When Ba3La4O9 in R3 is calculated with r2SCAN, the volume is 19.7 Å³ per atom.